| Formula | Symmetry | Method | Shear modulus G [GPa] | Young's modulus E [GPa] |
|---|---|---|---|---|
| Al2ScZn | No. 123 | r²SCAN | 76 | 179 |
| BaO3Te | No. 11 | r2SCAN+rVV10 | 26 | 67 |
| NNi2Ta4 | No. 227 | r²SCAN | 127 | 328 |
| GeO6Ti2 | No. 162 | r²SCAN | 142 | 357 |
| CuF6V | No. 2 | r²SCAN | 27 | 62 |
| Mg3Fe4V6O24 | P-1 | r2SCAN+U | 46 | 120 |
| AlIrMg2 | No. 216 | r²SCAN | 43 | 114 |
| C4Nb3Ti | No. 65 | r²SCAN | 212 | 515 |